Simulation summary

Calculations on a tantalum dopant on a bismuth site (Ta_Bi) in Bi2O2Te in I4/mmm (1 out of 10) with DFT (r2SCAN) yield a substitutional energy of -1.08 eV. With DFT (r2SCAN), we obtain for a zinc dopant on a copper site (Zn_Cu) in BiCuAu5 in P4/mmm (1 out of 4) a substitutional energy of -0.43 eV. Calculations on Ba substituting for La in Sr2La2O5 in Cmce (1 in 8) with optB88-vdW (remark: doubtful: it includes the strain energy of another functional's geometry) yield a substitutional energy of 3.70 eV. With DFT (PBEsol), we obtain for a calcium dopant on a zirconium site (Ca_Zr) in rocksalt ZrN (1 out of 27) (remark: doubtful) a substitutional energy of 1.20 eV.